Simulation summary

Within r2SCAN+rVV10, the 12-cation-layer α-Al2O3(10-10) slab (corundum, R-3c) in vacuum (indexed to lattice parameters 4.8, 4.8 and 13.0 Å, clean slab with relaxed in-plane lattice vectors, areas of the bulk-truncated slab) (remark: not checked against measurements) is found to have a surface energy σ (mean of both faces) of 2.6 J m⁻², an energy relative to the bulk α (corundum, R-3c) phase of 419.5 meV per cation and a magnitude of the vacuum-level step across the film of 0.00 eV. the dissociation of adsorbed CH2NH into adsorbed CHNH and H on the Si/Ti-terminated Ti5Si3(0001) surface was studied in harmonic transition-state theory on optB88-vdW//rev-vdW-DF2 (remark: the same calculation in rev-vdW-DF2 missed its lab check on barriers; the program warned about an electronic state), where its log10 of the forward rate coefficient in s⁻¹ at 200 °C equals 9.2, its log10 of the forward rate coefficient in s⁻¹ at 300 °C equals 9.9, its log10 of the forward rate coefficient in s⁻¹ at 400 °C equals 10.4, its log10 of the reverse reaction rate per site in s⁻¹ at unit coverages and 300 °C equals -3.9 and its log10 of the reaction probability per gas-surface collision at 300 °C equals 0.0. Within DFT-HSE06, a substitutional Mg impurity at the Cd site (Mg_{Cd}) in greenockite (CdS) (atoms exchanged with reservoirs of the pure elements) (remark: not checked against measurements) is found to have a formation energy (EF = Eg/2) of -1.62 eV, a most stable charge state with the Fermi level at midgap of 0.00 e and a defect formation energy of the 0 charge state for EF at the valence band edge of -1.62 eV. orthorhombic CeO3Sr was studied in DFT-PBEsol, where its εs (at 0 K) equals 26. an O vacancy near an interface of the HfO2/SiO2/Si(001) stack (4.5 Å into the amorphous HfO2 from interface 2, the first interface of SiO2 with HfO2, at a site bonded to 3 Hf, Fermi level at the VBM of Si, against O2 molecules) was studied in DFT-r2SCAN (remark: one site in one model; not checked against measurements), where its E_f (q = 0) equals 6.37 eV. Within rev-vdW-DF2//r2SCAN+rVV10, NH3 adsorbate on a bare m-WO3(001) slab (molecular adsorption, coverage 0.92 nm⁻²) is found to have a ΔE_ads (negative means binding) of -1.42 eV. Within transition-state theory on HSE06-D3(BJ)//r2SCAN+rVV10, H2 adsorbed on a full inhibitor layer of pivalic acid (bound by tBuCOOH + OH* → C5H9O2* + H2O; 2.8 per nm²) on amorphous SiO2 with 4.1 OH per nm² (1.45 nm² cell, gas at 10 Pa) (remark: r2SCAN+rVV10 missed its lab check on layers' densities and losses; one patch of a glass that a learned potential made; the slab has a lower form) is found to have a log10(θ) at adsorption-desorption equilibrium for the intact molecule, 250 °C, reactions ignored of -7.0. Within DD-PBE0, interstitial O2 in amorphous Ga-Zn-O (Ga:Zn = 2:1) (site: beside a void, species at charge 0: triplet O2, metal bonds: Zn at 2.34 Å for one O, none for the other O) (remark: a learned potential made the glass; not checked against measurements, and a related check on crystals missed; one site in one model) is found to have a transition level ε(-1/-2) measured down from the CBM of 1.16 eV. the gas-phase dissociative electron attachment e⁻ + MoCl4(NH2) → MoCl3(NH2)⁻ + Cl was studied in PBE0-D3(BJ)//ωB97X-D3(BJ) (remark: not checked against measurements), where its thermochemical onset at 0 K equals 0.20 eV. the sublimation 1/2 Ga2(mmp)2(Me)4(s) → GaC7H17O2(g) (molecular crystal, space group P21/c, 2 formula units per primitive cell, hypothetical packing copied from the In analogue) was studied in PBE0-D4//rev-vdW-DF2 (remark: the same calculation in rev-vdW-DF2 missed its lab check on differences between like compounds), where its magnitude of the static lattice energy (vibrations neglected) equals 126.3 kJ/mol and its Δ_subH at 298 K equals 120.0 kJ/mol. Within B2GP-PLYP-D3(BJ)//ωB97X-D3(BJ), the gas-phase dissociative electron attachment e⁻ + SnH3(NiPr2) → SnH2(NiPr2)⁻ + H (remark: not checked against measurements) is found to have a thermochemical onset at 0 K of 1.09 eV. An In atom (bonded to 6 O; 2.76 Å from the defect) at interstitial H (charge -1; as a hydroxyl; nearest metals Ga at 2.3 Å, In at 2.5 Å, In at 2.5 Å, In at 2.8 Å and Ga at 2.9 Å) in non-crystalline In–Ga–Zn oxide with [In]:[Ga]:[Zn] = 3:1:1 was studied in DFT-r2SCAN (remark: not checked against measurements; a learned potential made the glass; it may ionize in a larger cell; metals trap two of the electrons, and in HSE06 such forms are almost never as stable as charge +1; includes a lasting rearrangement of the glass; without the cell's charged background, about 0.2 eV higher per unit of positive charge; with the core hole its sign may differ), where its initial-state In 1s core-level binding energy shift relative to the In average in the defect-free film equals -0.23 eV and its defect-induced initial-state shift in the In 1s binding energy of the same atom equals -0.10 eV. An In atom (neighbours O at 2.10, 2.15, 2.15, 2.18 and 2.19 Å; nearest metal Zn at 2.92 Å; 4.38 Å from the defect) at an O vacancy (charge +1; the missing O was bonded to 3 In; nearest metals In at 1.8 Å, In at 2.0 Å, In at 2.2 Å, Zn at 3.2 Å and Zn at 3.4 Å) in amorphous InGaZnO4 with a low mass density of 4.75 g cm⁻³ was studied in HSE06 on r2SCAN geometries (remark: a learned potential made the glass; this form is never the stable one in HSE06), where its s-like net spin within the atom's PAW radius equals 0.004 electrons, its spin-up minus spin-down p occupancy of the atom's PAW sphere equals 0.000 electrons and its nd↑ − nd↓ in the atom's PAW sphere equals 0.001 electrons. The reaction N-H* + MoO2Cl2 → N-MoO2Cl* + HCl at a full inhibitor layer of HCOOH (bound by HCOOH + NH2* → CHO2* + NH3; 4.3 per nm²), less one molecule per cell, on amorphous Si3N4 with 4.3 NH2 and 4.3 NH per nm² (1.16 nm² cell) was studied in r2SCAN+rVV10 (remark: not checked against measurements; its edge-sharing tetrahedra may be unusually reactive; one patch of a glass that a learned potential made; the slab has a lower form), where its ETS relative to the separated reactants equals 0.10 eV, its reaction barrier from the adsorbed state equals 1.25 eV, its energy change of reaction from isolated reactants to adsorbed products equals -0.58 eV and its E(separated products) − E(separated reactants) equals -0.13 eV. The etch step *NbF + *F → NbF2(g) (the Nb is an adatom, and takes F from the terrace) on Nb(110) with 0.8 F/nm² on the terrace (1.23 nm² surface cell) was studied in transition-state theory on RPBE//r2SCAN+rVV10 (remark: not checked against measurements; a higher saddle may lie on the way; the products lie above the transition state), where its log10(k/s⁻¹) for barrier crossing at 25 °C equals 6.5, its log10(k/s⁻¹) for barrier crossing at 250 °C equals 9.2 and its log10(k/s⁻¹) for barrier crossing at 600 °C equals 10.6. Within DFT-r2SCAN, Re substituting for Mo at the Σ5 (310)[001] symmetric tilt grain boundary in bcc Mo (1 Re atom per 0.31 nm² of GB, loaded normal to the GB at 0 K, lateral dimensions fixed, 52-site bicrystal, minimum width 5.2 Å, GB spacing 13 Å, strain relative to the clean bicrystal length, tension positive) (remark: not fully relaxed) is found to have a normal stress at 15% strain of 19.2 GPa. the gas-phase dissociative ionization e⁻ + RhCp(CO) → RhCp⁺ + CO + 2 e⁻ was studied in r2SCAN-D4//ωB97X-D3(BJ) (remark: not checked against measurements; a ground state's spin is unsure), where its thermochemical onset at 0 K equals 8.81 eV. the P + Fe system (two neutral atoms in free space) (lowest state found, referenced to the free atoms) was studied in scalar-relativistic r2SCAN (remark: not checked against measurements), where its two-body interaction energy at 0.2 Å separation equals 7478.2 eV, its two-body interaction energy at 0.25 Å separation equals 4764.0 eV, its two-body interaction energy at 0.3 Å separation equals 3114.3 eV, its two-body interaction energy at 0.35 Å separation equals 2111.0 eV, its two-body interaction energy at 0.4 Å separation equals 1479.6 eV and its two-body interaction energy at 0.45 Å separation equals 1063.2 eV. An O atom (bonded to 2 Ga and 2 Zn; 2.84 Å from the defect) at interstitial H (charge +1; as a hydroxyl; nearest metals Zn at 2.4 Å, Ga at 2.6 Å, Ga at 2.6 Å, Zn at 2.8 Å and Zn at 2.8 Å) in a-Ga-Zn-O (cation ratio Ga:Zn = 5:1) was studied in LAK on r2SCAN geometries (remark: such values missed their lab check; a learned potential made the glass), where its ¹⁷O quadrupole coupling constant (C_Q) equals 3.03 MHz. Within scalar-relativistic Hartree-Fock, a single gas-phase pair of neutral He atoms (lowest state found, referenced to the free atoms) (remark: the same calculation in r2SCAN missed its lab check on noble gases' repulsion below 80 eV) is found to have a two-body interaction energy at 0.25 Å separation of 87.60 eV, a two-body interaction energy at 0.3 Å separation of 64.86 eV, a two-body interaction energy at 0.35 Å separation of 50.74 eV, a two-body interaction energy at 0.4 Å separation of 41.41 eV, a two-body interaction energy at 0.45 Å separation of 34.14 eV and a two-body interaction energy at 0.5 Å separation of 28.20 eV. An O atom (bonded to 1 Ga and 2 Zn; 3.28 Å from the defect) at interstitial H (charge -1; as a hydroxyl; nearest metals Ga at 2.5 Å, Ga at 2.6 Å, Zn at 2.7 Å, Zn at 2.7 Å and Zn at 3.0 Å) in amorphous In-Ga-Zn oxide (In:Ga:Zn = 2:1:2) was studied in DFT-r2SCAN (remark: such values missed their lab check; a learned potential made the glass; it may ionize in a larger cell; metals trap two of the electrons, and in HSE06 such forms are almost never as stable as charge +1; includes a lasting rearrangement of the glass), where its ¹⁷O quadrupole coupling constant (C_Q) equals 4.54 MHz and its electric-field-gradient (EFG) asymmetry η equals 0.58. Within r2SCAN-D4//ωB97X-D3(BJ), the gas-phase ion-pair formation e⁻ + BHMe → BMe⁺ + H⁻ + e⁻ (remark: not checked against measurements) is found to have a thermochemical onset at 0 K of 11.15 eV. An O atom (bonded to 1 In and 2 Ga at 1.82 to 2.11 Å) in non-crystalline In–Ga–Zn oxide with [In]:[Ga]:[Zn] = 2:1:1 (no defects, quench #3) was studied in r2SCAN with semicore states (remark: such values missed their lab check; a learned potential made the glass), where its ¹⁷O quadrupole coupling constant (C_Q) equals 3.37 MHz. the Cl⁻ + GeHCl⁺ ion-pair channel of gas-phase GeHCl2 under electron impact was studied in r2SCAN-D4//ωB97X-D3(BJ) (remark: not checked against measurements), where its thermochemical onset at 0 K equals 8.48 eV. N on O's site in amorphous In-Ga-Zn oxide (In:Ga:Zn = 4:1:1) (at an O site originally bonded to Ga at 1.98 Å, Zn at 2.05 Å, In at 2.11 Å, In at 2.21 Å) was studied in HISS (remark: a learned potential made the glass; not checked against measurements, and a related check on crystals missed; a single hole may be bound too weakly; one site in one model; may include the glass's own relaxation; includes a lasting rearrangement of the glass), where its transition level ε(+1/0) measured down from the CBM equals 0.42 eV and its transition level ε(+1/0) measured from the VBM equals 2.79 eV. the aqueous cleavage of the Si-C bond of Si(OH)3-CH2SiH3 (a cluster model of SiC or SiCO) by HF with H3O⁺ (3 further explicit waters, etchant at 1 mol/L, its parts already together, dissociative path) was studied in r2SCAN-D4/SMD//B3LYP-D4 (remark: this method missed its lab check), where its complexation free energy at 25 °C (reactant complex minus separated reactants) equals 19.8 kJ/mol, its Gibbs free energy of the first transition state (H transfer) relative to the separated reactants at 25 °C equals 134.8 kJ/mol, its Gibbs energy at 25 °C of intermediate 1 (bond not yet cleaved) with respect to the infinitely separated reactants equals 123.5 kJ/mol, its Gibbs free energy of the second intermediate (bond cleaved, nothing in its place) relative to the separated reactants at 25 °C equals 102.4 kJ/mol and its free energy of the product complex with respect to the isolated reactants at 25 °C equals -83.2 kJ/mol. Within LAK on r2SCAN geometries, an O atom (bonded to 3 In at 2.04 to 2.14 Å) in a-In-Zn-O (cation ratio In:Zn = 5:1) (no defects, quench #1) (remark: such values missed their lab check; a learned potential made the glass) is found to have a ¹⁷O quadrupole coupling constant (C_Q) of 4.30 MHz. wurtzite GaN doped with 2.08% B on the cation sites (no applied stress, one SQS realization with cell contents Ga47BN48) was studied in DFT (LDA) (remark: the same calculation in r2SCAN+rVV10 missed its lab check), where its basal-plane high-frequency permittivity ε∞,11, 3 ∥ c equals 5.64 and its ε∞ (E ∥ c) equals 5.82. Within rev-vdW-DF2//r2SCAN+rVV10, H2 adsorbed on Mo(CO)6-treated amorphous Ta2O5 (4.7 OH/nm², Mo(CO)5 adsorbed, CO released) (1.27 nm² supercell) (remark: not checked against measurements; one patch of a glass that a learned potential made; the slab has a lower form) is found to have an adsorption energy of the intact molecule, negative when bound of -0.10 eV. Within HSE06-D3(BJ)//r2SCAN+rVV10, the reaction Hf(OiPr)* + iPrOH(g) → Hf(OiPr)2* + H* (on O) at a top Hf atom (originally bonded to 6 O) on bare monoclinic HfO2(-111) (1.31 nm² cell) (remark: not checked against measurements) is found to have a ΔE of ligand uptake of -1.75 eV. SiCl3OC(CH3)(CHC(CH3)(O)) adsorbed on Si-terminated MnP-type RhSi(011) (axes b < a < c) was studied in optB88-vdW//rev-vdW-DF2 (remark: the same calculation in rev-vdW-DF2 missed its lab check on binding energies; a lower, chelated state may have been missed), where its Gibbs free energy change on adsorption (harmonic) at 200 °C and 10 Pa equals -0.80 eV, its Gibbs free energy change on adsorption (harmonic) at 300 °C and 10 Pa equals -0.48 eV and its Gibbs free energy change on adsorption (harmonic) at 400 °C and 10 Pa equals -0.18 eV. Within DFT-r2SCAN, the 180° domain wall on (31-40) in wurtzite BeO (an IDB* with a kink every 3½ cells, whose step moves those kinks, at -4% biaxial strain across the polar axis) (remark: not checked against measurements) is found to have a domain wall formation energy per unit area of 280.4 mJ/m², a Peierls energy barrier for one-step translation of the whole domain wall of 185.1 mJ/m² and a polarisation difference between the two domains separated by the wall of 274.1 μC/cm².